Simulation summary

When a neutral antimony-on-cadmium antisite defect (SbCd) in KCdSb (P4/nmm) (24-atom cell) is calculated with DFT-r2SCAN, the mean outward shift of the defect site's first shell of neighbours is 0.054 Å and the largest shift of a host atom is 0.122 Å.